First-principles data

- Fe6GaSn (P-6m2), antiferromagnetic order between adjacent (0001) planes: DFT (PBE) (remark: doubtful: it includes the strain energy of another functional's geometry) energy difference E − E(FM start) 174.6 meV per Fe atom